Calculated properties

According to r²SCAN, Bi2Si3O9 in No. 176 has a maximum polar LO phonon wavenumber of 1101 cm-1.

According to HSE06+SOC, n-type carriers in Ba3SrZn2W2O12 in No. 160 has a peak thermoelectric power factor per relaxation time at 300 K of 17 ×10¹⁰ W/(m K² s), a peak thermoelectric power factor per relaxation time at 600 K of 29 ×10¹⁰ W/(m K² s) and a peak thermoelectric power factor per relaxation time at 900 K of 32 ×10¹⁰ W/(m K² s).

According to HSE06+SOC, n-type carriers in Ga2AlTe3 in No. 12 has a Seebeck coefficient (1e+18 cm⁻³ doping, 900 K) of -708 uV/K, a Seebeck coefficient (1e+19 cm⁻³ doping, 900 K) of -510 uV/K, a Seebeck coefficient (1e+20 cm⁻³ doping, 900 K) of -317 uV/K and a Seebeck coefficient (1e+21 cm⁻³ doping, 900 K) of -149 uV/K.

According to r2SCAN+rVV10, BaHfSe3 in P-1 has an average phonon frequency of 113 cm-1, a Debye temperature from the mean phonon frequency of 217 K, a largest gap in the vibrational density of states (VDOS) of 0 cm-1, a zero-point vibrational energy (ZPVE) of 21.1 meV/atom and a mass-specific isochoric heat capacity at 298 K of 0.219 kJ/(kg K).